First-principles data

r2SCAN predicts that CeTiGe (space group I4/mmm) has a density of 6.30 g/cm³, an energy above competing phases of -29 meV/atom, a cohesive energy of 4.90 eV/atom and a states at Fermi level of 0.45 per eV per atom.